Q: What does GGA-PBEsol give for a neutral interstitial O atom (O_i) in V2W3N5 (space group No. 8) (30-atom cell, from the pure elements)?
A: The E_form is 4.8 eV.

Task: estimate the LDA result for a neutral interstitial N atom (N_i) in SrMg8Zn4 (space group No. 139) (52-atom cell, from the pure elements) (remark: doubtful: it includes the strain energy of another functional's geometry).
Answer: E_form -2.0 eV

Task: estimate the AM05 result for a neutral Co-on-Cu antisite in CoCu2Al4 (space group R-3m) (28-atom cell, from the pure elements) (remark: doubtful: it includes the strain energy of another functional's geometry).
Answer: E_form -0.3 eV

Task: estimate the MACE-MPA-0 (machine-learned potential) result for a neutral Ni-on-Zr antisite (Ni_Zr) (11-fold site) in Zr2TiPd2Ni2As4 (space group No. 1) (33-atom cell, from the pure elements).
Answer: E_form 2.6 eV

Q: What does GGA-PBEsol give for a neutral Sr vacancy in Sr2CaAg2Al7 (space group C2/m) (36-atom cell, from the pure elements)?
A: The E_form is 2.2 eV.

Task: estimate the r²SCAN+D3(BJ)-ATM result for a neutral O-site vacancy (V_O) in BaLaNO (space group No. 26) (32-atom cell, from the pure elements) (remark: doubtful: it relaxed to a cell whose proportions differ from the given one's by over 8%).
Answer: E_form 6.2 eV

Task: estimate the LDA result for a neutral Zn vacancy (next to 2 Ni and 7 Zn) in NiZn6 (space group Cmcm) (28-atom cell, Ni-rich) (remark: doubtful: it includes the strain energy of another functional's geometry).
Answer: E_form 1.3 eV

Task: estimate the vdW-DF3-opt2 result for a neutral S vacancy in YAgS2 (space group P-421m) (32-atom cell, from the pure elements) (remark: doubtful: it includes the strain energy of another functional's geometry).
Answer: E_form 3.2 eV

Q: What does r²SCAN give for a neutral F-site vacancy (V_F) in LiBrF4 (space group No. 82) (48-atom cell, from the pure elements)?
A: The E_form is 2.4 eV.

Task: estimate the HSE result for a neutral interstitial Li atom (Li_i) in RaWF6 (space group No. 166) (24-atom cell, from the pure elements) (remark: doubtful: it includes the strain energy of another functional's geometry).
Answer: E_form -0.1 eV

Q: What does SevenNet-0 (machine-learned potential) give for neutral interstitial Ge (Ge_i) in Y2Pt4Al3Ge (space group No. 115) (30-atom cell, from the pure elements)?
A: The E_form is 1.8 eV.

Task: estimate the rev-vdW-DF2 result for a neutral La-on-K antisite (La_K) (site 1 of 2) in RbK2LaI6 (space group No. 146) (30-atom cell, from the pure elements).
Answer: E_form 2.0 eV

Task: estimate the LDA result for a neutral Ga-site vacancy (V_Ga) (site 1 of 6) in Ga6P3As2Sb (space group No. 8) (36-atom cell, from the pure elements) (remark: doubtful: it includes the strain energy of another functional's geometry).
Answer: E_form 3.5 eV

Task: estimate the r²SCAN result for neutral interstitial Ca (Ca_i) in SrCa3Au4 (space group No. 123) (32-atom cell, from the pure elements).
Answer: E_form 2.6 eV

Task: estimate the PET-MAD-S 1.6 (machine-learned potential) result for a neutral Rb-site vacancy (V_Rb) in Rb2AgBr3Cl (space group No. 38) (28-atom cell, from the pure elements).
Answer: E_form 4.3 eV

Task: estimate the r²SCAN+D3(BJ) result for a neutral Te vacancy in Ti2SbTe2 (space group R-3m) (35-atom cell, from the pure elements).
Answer: E_form 2.8 eV

Task: estimate the MACE-MPA-0 (machine-learned potential) result for a neutral As-site vacancy (V_As) (site 1 of 4) in GaAl6As7 (space group No. 119) (28-atom cell, from the pure elements).
Answer: E_form 3.1 eV

Task: estimate the r²SCAN result for a neutral Zn-site vacancy (V_Zn) (site 1 of 3) in HgZn5S4Te2 (space group No. 146) (24-atom cell, from the pure elements).
Answer: E_form 3.1 eV

Task: estimate the PET-OMat-S (machine-learned potential) result for a neutral Al-site vacancy (V_Al) (site 3 of 4) in In2Al4N3P3 (space group No. 156) (48-atom cell, from the pure elements).
Answer: E_form 4.8 eV

Q: What does revTPSS give for a neutral Al-site vacancy (V_Al) (site 6 of 7) in Al7P3As4 (space group No. 1) (28-atom cell, from the pure elements) (remark: doubtful: it includes the strain energy of another functional's geometry)?
A: The E_form is 4.3 eV.

Task: estimate the GGA-PBEsol result for a neutral As-on-Ga antisite (site 4 of 6) in Ga3P2As (space group P3m1) (48-atom cell, from the pure elements).
Answer: E_form 2.1 eV

Task: estimate the GGA-PBEsol result for a neutral Si-on-Ir antisite (Si_Ir) in UIrSi3 (space group No. 107) (25-atom cell, from the pure elements).
Answer: E_form 3.2 eV

Task: estimate the HSE result for a neutral Cd-site vacancy (V_Cd) (next to 3 S and 1 Se) in Cd5S2Se2Te (space group No. 1) (30-atom cell, from the pure elements) (remark: doubtful: it includes the strain energy of another functional's geometry).
Answer: E_form 4.7 eV

Q: What does r²SCAN+D3(BJ)-ATM give for a neutral Ta-site vacancy (V_Ta) (site 1 of 2) in Ta3WTi2C6 (space group No. 2) (24-atom cell, from the pure elements) (remark: doubtful: it includes the strain energy of another functional's geometry)?
A: The E_form is 5.2 eV.

Q: What does r²SCAN give for a neutral Au-site vacancy (V_Au) in LaHfAu2Ga2 (space group No. 38) (24-atom cell, from the pure elements)?
A: The E_form is 2.2 eV.

Q: What does r²SCAN+SOC give for a neutral As interstitial in Sc3CAs (space group Cmcm) (30-atom cell, from the pure elements)?
A: The E_form is 1.4 eV.

Task: estimate the HSE result for a neutral In-on-Y antisite (In_Y) (next to 2 In, 3 Te and 10 Y) in Y10In3Te3 (space group No. 189) (32-atom cell, from the pure elements) (remark: doubtful: it includes the strain energy of another functional's geometry).
Answer: E_form 1.3 eV

Task: estimate the LDA result for a neutral Ni-on-Si antisite (Ni_Si) (next to 1 Ni, 3 Si and 3 Ti) in TiNiSi4 (space group No. 12) (36-atom cell, from the pure elements) (remark: doubtful: it includes the strain energy of another functional's geometry).
Answer: E_form 0.4 eV

Q: What does r²SCAN+SOC give for a neutral Si-on-Pd antisite (Si_Pd) in Hf3PdNiSi3 (space group No. 38) (48-atom cell, from the pure elements) (remark: doubtful: it includes the strain energy of another functional's geometry)?
A: The E_form is 1.4 eV.

Q: What does r²SCAN+SOC give for a neutral Ga-site vacancy (V_Ga) (site 3 of 3) in Ca2Pt3InGa4 (space group No. 115) (30-atom cell, from the pure elements) (remark: doubtful: it includes the strain energy of another functional's geometry)?
A: The E_form is 0.7 eV.

Q: What does MACE-MPA-0 (machine-learned potential) give for a neutral interstitial Li atom (Li_i) in CsRbHgF6 (space group No. 156) (27-atom cell, from the pure elements)?
A: The E_form is -5.2 eV.

Q: What does rVV10 give for a neutral Pt-site vacancy (V_Pt) (site 1 of 2) in HfPt4Se10 (space group No. 164) (45-atom cell, from the pure elements)?
A: The E_form is 3.0 eV.